When interstitial Ga near the interface of amorphous Al2O3 on amorphous InGaZn4O7 (4.6 Å into the amorphous Al2O3 from interface 2, bonded to 4 O at charge +3, bonded to 1 O at charge +1) is calculated with r²SCAN (remark: one site in one model; one charge is only metastable; includes a wider rearrangement of the stack; the defect moves or rebonds away from this site; not converged with the cell's size; its depth differs with its charge; the same calculation in HSE06 missed its lab check), the thermodynamic transition level ε(+3/+2) relative to the valence band maximum of amorphous InGaZn4O7 is 4.19 eV and the thermodynamic transition level ε(+3/+1) relative to the valence band maximum of amorphous InGaZn4O7 is 2.89 eV.

When oxygen interstitial close to the amorphous HfO2/amorphous InGaZn4O7 interface (a-InGaZn4O7 at 0.1 Å from interface 2, charge state +2: 2 O, charge state -2: 1 Ga + 1 Hf + 1 Zn) is calculated with HISS (remark: one site in one model; a metastable level in HSE06; the glass itself may hold the carrier; the same calculation in HSE06 missed its lab check), the thermodynamic transition level ε(0/-1) relative to the valence band maximum of amorphous InGaZn4O7 is 2.93 eV.